Computed values

When a single N-for-O substitution in an amorphous oxide with cation composition In:Ga:Zn = 1:2:1 (at an O site with original Ga–O bond lengths of 1.88, 1.93 and 1.98 Å, E_F at the CBM, referenced to ½N2 and ½O2) is calculated with HSE06 (remark: a learned potential made the glass; not checked against measurements, and a related check on crystals missed; one site in one model; includes a lasting rearrangement of the glass), the energy required to form the defect in charge state -1 is 3.45 eV.

We ran r²SCAN+rVV10//rev-vdW-DF2 on CHCCHC* → 2 CHC* on Ir(211) (remark: not checked against measurements) and found that its Δ_rE for separately adsorbed species is -1.10 eV.

We ran LAK on r²SCAN geometries on a Zn atom (bonded to 4 O; 3.60 Å from the defect) at interstitial H (charge -1; as H on metal; nearest metals In at 1.7 Å, Ga at 2.5 Å, Ga at 2.6 Å, Zn at 3.2 Å and Ga at 3.3 Å) in amorphous mixed oxide of indium, gallium and zinc in the atomic proportions 2:2:1 (remark: such values missed their lab check; a learned potential made the glass; usually not the lowest form at this charge; includes a lasting rearrangement of the glass) and found that its QCC C_Q for Zn-67 is -14.4 MHz.

We ran r²SCAN+rVV10 on r²SCAN geometries on an interstitial Ca atom in a-SiOₓ (x = 1.5) (E_F at midgap) (remark: not checked against measurements; the glass is a bond-switching model; charge or spin leaves the guest in some cells) and found that its equilibrium charge state is 1 e.